Calculated properties

r2SCAN+U gives triclinic PuSrLi2Cl8 in P-1 a net spin moment of 0.3 μB per atom.
r2SCAN gives orthorhombic AmClF2 in Cmcm a net spin moment of 1.5 μB per atom.
r2SCAN predicts that monoclinic YbNbP2O8 in C2/m has a net spin moment of 0.1 μB per atom.
r2SCAN predicts that hexagonal Y4AuC2Bi in P-6m2 has a net spin moment of 0.1 μB per atom.